Simulation summary

We ran GGA-PBE on the Si–CH2–Si dimer capped with F (left) and Cl (right) at −2 percent applied strain and found that its combined strain and steric hindrance energy is 0.73 eV per dimer and its ionization energy is 5.27 eV.
When Li3B8N9 in Cm is calculated with r2SCAN+rVV10, the net magnetic moment μ is 0.0 μB per atom.
We ran r²SCAN on zirconium pyroarsenate in P2_1 and found that its density ρ is 3.56 g cm⁻³, its energy relative to the most stable decomposition products is 10 meV/atom and its cohesive energy per atom is 5.17 eV per atom.
When Ti2Mo5S13 in P63/m is calculated with r²SCAN, the mean atomic volume is 18 Å³ per atom.
When SrBe2Si2O7 in Pmn21 is calculated with GGA-PBEsol, the net magnetic moment μ is 0.0 μB per atom.
When PbCdI4 (201) in C2/m is calculated with r2SCAN+rVV10, the surface energy γ is 0.2 J/m².
We ran HSE on Rb2Cd2O3 in P21/c and found that its computed Eg (direct) is 2.00 eV.
We ran GGA-PBE on BaAgP in P6_3/mmc and found that its ΔEf is -0.8 eV per atom.
When ZrGeSb in P4/nmm is calculated with r2SCAN+rVV10, the mean atomic volume is 21 Å³ per atom.
We ran PBEsol on TiN: the TiN(001) surface with 2 O, 1 W and 3 H added, structure 37fd06 and found that its total energy change from the initial state is -8.39 eV.
We ran r²SCAN on Hf5Sn2N4 in P-3m1 and found that its density ρ is 11.68 g cm⁻³, its cohesive energy per atom is 6.59 eV per atom and its electronic density of states at the Fermi level N(EF) is 0.437 per eV per atom.
We ran HSE on Li3AgRe4O8F16 in P1 and found that its computed band-gap energy is 2.5 eV.